Simulation summary

At the HSE06 level, the (110) surface of Ba2Se3 (I41md) (10.7 Å film) shows a calculated band gap of 2.0 eV. At the PBEsol level, Sb substituting for Ga in rock-salt GaTe (Fm-3m) (1 in 16) shows a density of states within about 0.4 eV of the Fermi level of 0.391 states/eV per atom. At the PBEsol level, BaCu2HfSe4 (I222) shows a hole mass (harmonic mean over directions) of 0.457 m_e. At the PBEsol+DMFT level, Ti2CrSi2 (P4/mbm) shows a calculated band gap of 0.0 eV. According to GAM, the (0 1 0) Pb3S2Se surface (C2/c) (film thickness 6.3 Å) (remark: doubtful: it includes the strain energy of another functional's geometry) has a surface energy of 0.4 J/m². At the PET-OMAD-S (machine-learned potential) level, the (1 1 0) Sc2SbTe surface (P4/mmm) (film thickness 11.6 Å) shows a surface energy of 0.5 J/m². At the r2SCAN level, the (1 1 0) Ta3Nb4 surface (I4/mmm) (film thickness 11.6 Å) shows a mean distance to the nearest neighbour of 2.787 Å, a distance between the film's outermost nuclei of 9.210 Å and a shortest distance between two atoms of 2.743 Å. At the PBEsol level, Nb substituting for Sb (6-fold site) in YSb4Te7 (P-3m1) (1 in 12) shows a density of states within about 0.4 eV of the Fermi level of 0.562 states/eV per atom.